Calculated properties

We ran DFT-PBE on Hf3GeO8 [P-4m2] (on the lattice of Hf3ZrO8) and found that its computed band gap is 0.75 eV. We ran r2SCAN+rVV10 on BaN2Na4 [I41/amd, tetragonal] and found that its computed band gap is 0.00 eV. When HfTiO4 [Pmmm] (+0.75% uniaxial strain along [010]) is calculated with PBE0, the computed band gap is 4.14 eV. In the lab, HfTiO4 (orthorhombic, Pbcn) shows an optical gap of 3.42 eV (nanostructure, nanocrystalline sputtered film, allowed indirect transition, optical transmission). We ran SCAN on a sheet of MoTe2 and found that its computed band gap is 1.24 eV.